Simulation summary

BaSr2In (space group I4/mmm) by PET-OMat-S (machine-learned potential) => lowest zone-center optical phonon frequency (negative if imaginary) 33.22 cm⁻¹
RbNaOsO4 (space group I-4) by DFT (PBEsol) => lowest zone-center optical phonon frequency (negative if imaginary) 80.19 cm⁻¹, average electronic part of the relative permittivity 2.605, zero-frequency electronic refractive index (directional average) 1.614
VCrNi8 (space group P4/m), +2.4% biaxial strain in the (001) plane, other dimensions held by DFT (r2SCAN) => lowest zone-center optical phonon frequency (negative if imaginary) 143.4 cm⁻¹
AgCuHgSiTe4 (space group I-4) by PET-OMat-S (machine-learned potential) => lowest zone-center optical phonon frequency (negative if imaginary) 28.61 cm⁻¹
MoC (space group Cmcm) by DFT (r2SCAN) => lowest zone-center optical phonon frequency (negative if imaginary) 133.8 cm⁻¹
delafossite CuAlO2 (space group R-3m), uniaxially strained by +2% along [0001] by DFT (PBEsol) => lowest zone-center optical phonon frequency (negative if imaginary) 153.5 cm⁻¹, directionally averaged lattice thermal conductivity κ_L at 300 K 58.25 W/(m K), lattice thermal conductivity perpendicular to the c axis at 300 K 53.85 W/(m K), c-axis lattice thermal conductivity at 300 K 67.06 W/(m K), lattice thermal conductivity (κ_xx + κ_yy + κ_zz)/3 at 300 K with one isotope per element 58.99 W/(m K) [experimental value: unstrained CuAlO2 (delafossite, R-3m): thermal conductivity = 3.5 W/(m K) (298 K), thermal conductivity = 3.5 W/(m K) (298 K, bulk material)]
Zr5Co (space group P4/mmm), +1.5% shear strain between [100] and [001] by DFT (PBEsol) => lowest zone-center optical phonon frequency (negative if imaginary) 59.11 cm⁻¹
Ta2GaB (space group R3m) by DFT (PBEsol) => lowest zone-center optical phonon frequency (negative if imaginary) 109.5 cm⁻¹
W4Nb3Mo (space group Cm), ε_biax = +1.5% in the (001) plane, all other strains zero by DFT (r2SCAN) => lowest zone-center optical phonon frequency (negative if imaginary) 139.6 cm⁻¹
BaMg2SbBi (space group P3m1) by DFT (PBEsol) => lowest zone-center optical phonon frequency (negative if imaginary) 59.34 cm⁻¹
ZrIrCoAl (space group F-43m) by hybrid DFT (HSE06) => lowest zone-center optical phonon frequency (negative if imaginary) 162.9 cm⁻¹
HgZnSn2Sb4 (space group I-4) by PET-OMAD-S (machine-learned potential) => lowest zone-center optical phonon frequency (negative if imaginary) 29.93 cm⁻¹
CdSnBiSb (space group I212121) by PET-OMAD-S (machine-learned potential) => lowest zone-center optical phonon frequency (negative if imaginary) 23.41 cm⁻¹
BeCu2SnTe4 (space group I-4), uniaxially strained by -0.8% along [100] by DFT (r2SCAN) => lowest zone-center optical phonon frequency (negative if imaginary) 59.50 cm⁻¹
TiNi2P2 (space group P-3m1) by hybrid DFT (HSE06) => lowest zone-center optical phonon frequency (negative if imaginary) 134.2 cm⁻¹
BaRh2Si (space group R-3m) by hybrid DFT (HSE06) => lowest zone-center optical phonon frequency (negative if imaginary) 54.92 cm⁻¹
KNaMg2Ge4O10F2 (space group C2/m), at the lattice parameters of KNaMg2Si4O10F2 by DFT (PBEsol) => lowest zone-center optical phonon frequency (negative if imaginary) 68.10 cm⁻¹
Mg5ZnO6 (space group P4/mmm), P = 3 GPa by DFT (PBEsol) => lowest zone-center optical phonon frequency (negative if imaginary) 121.0 cm⁻¹, directionally averaged lattice thermal conductivity κ_L at 300 K 24.21 W/(m K), lattice thermal conductivity perpendicular to the c axis at 300 K 28.23 W/(m K), c-axis lattice thermal conductivity at 300 K 16.18 W/(m K), lattice thermal conductivity (κ_xx + κ_yy + κ_zz)/3 at 300 K with one isotope per element 25.63 W/(m K)
Ni2Te (space group Cmcm) by rVV10 => lowest zone-center optical phonon frequency (negative if imaginary) 74.03 cm⁻¹
Nb2Si (space group I4/mcm) by DFT (r2SCAN) => lowest zone-center optical phonon frequency (negative if imaginary) 141.0 cm⁻¹
Li3PSSe3 (space group Cm) by PET-OMat-S (machine-learned potential) => lowest zone-center optical phonon frequency (negative if imaginary) 59.79 cm⁻¹
ZrTiZn (space group I4mm), at the lattice parameters of ZrTiAg by DFT (r2SCAN) => lowest zone-center optical phonon frequency (negative if imaginary) 142.9 cm⁻¹
Hf2GaBi3 (space group P-4m2) by PET-MAD-S 1.6 (machine-learned potential) => lowest zone-center optical phonon frequency (negative if imaginary) 50.30 cm⁻¹
LiLuOS (space group P4/nmm), at the lattice parameters of LiLaOS by DFT (PBEsol) => lowest zone-center optical phonon frequency (negative if imaginary) -70.83 cm⁻¹
BiSAt (space group P21/m) by DFT (PBEsol) => lowest zone-center optical phonon frequency (negative if imaginary) 33.20 cm⁻¹, average electronic part of the relative permittivity 9.423, zero-frequency electronic refractive index (directional average) 3.070
SrPd2Ga3 (space group P6/mmm) by PET-OMat-S (machine-learned potential) => lowest zone-center optical phonon frequency (negative if imaginary) 61.82 cm⁻¹
RbLuS2 (space group P63/mmc), on the lattice of RbScS2 by DFT (r2SCAN) => lowest zone-center optical phonon frequency (negative if imaginary) 42.63 cm⁻¹, average electronic part of the relative permittivity 4.745, zero-frequency electronic refractive index (directional average) 2.178, optical birefringence (extraordinary minus ordinary) -0.196
BaPtZnIn (space group R3m), ε = +1.5% along [0001], all other strain components zero by PET-OMAD-S (machine-learned potential) => lowest zone-center optical phonon frequency (negative if imaginary) 54.28 cm⁻¹
Ba2CaO3 (space group C2/c) by r2SCAN+D4 => lowest zone-center optical phonon frequency (negative if imaginary) 47.70 cm⁻¹, average electronic part of the relative permittivity 3.723, zero-frequency electronic refractive index (directional average) 1.929
Sb4O7 (space group P-1) by r2SCAN+D3(BJ)-ATM => lowest zone-center optical phonon frequency (negative if imaginary) 41.30 cm⁻¹, average electronic part of the relative permittivity 4.920, zero-frequency electronic refractive index (directional average) 2.218
GdCuO2 (space group P63/mmc), at 3 GPa by hybrid DFT (HSE06) => lowest zone-center optical phonon frequency (negative if imaginary) 27.37 cm⁻¹
CaRuPtSi2 (space group I-4m2) by hybrid DFT (HSE06) => lowest zone-center optical phonon frequency (negative if imaginary) 148.3 cm⁻¹